1. tetragonal ZnCdGeSe$_4$ (space group I$\bar{4}$): r²SCAN (remark: without LO-TO splitting) highest optical phonon frequency at Γ 279 cm^-1
2. Sn3Ge5 (space group Cm), +2% biaxial strain in the (001) plane: r²SCAN (remark: without LO-TO splitting) highest optical phonon frequency at Γ 253 cm^-1
3. monoclinic Sr$_2$Ca$_4$TeSe$_5$ (space group C2), sheared by +1.12% between the [100] and [010] axes: r²SCAN (remark: without LO-TO splitting) highest optical phonon frequency at Γ 228 cm^-1
4. Ge7Si (space group Cm), +6.75% shear strain between [100] and [010]: MACE-MPA-0 (machine-learned potential) (remark: without LO-TO splitting) highest optical phonon frequency at Γ 347 cm^-1
5. BaSc2Zn2 (space group Cmmm): HSE12s (remark: without LO-TO splitting) highest optical phonon frequency at Γ 219 cm^-1
6. monoclinic CsKCd$_2$SPo$_2$ (space group Cm), +3.6% biaxial strain parallel to (001), zero out-of-plane strain: r²SCAN (remark: without LO-TO splitting) highest optical phonon frequency at Γ 286 cm^-1
7. cubic perovskite CsHgCl$_3$: r²SCAN (remark: without LO-TO splitting) highest optical phonon frequency at Γ 213 cm^-1
8. tetragonal SrCa$_3$S$_4$ (space group P4/mmm), +1.5% [110] uniaxial strain, lateral dimensions fixed: PBEsol (remark: without LO-TO splitting) highest optical phonon frequency at Γ 286 cm^-1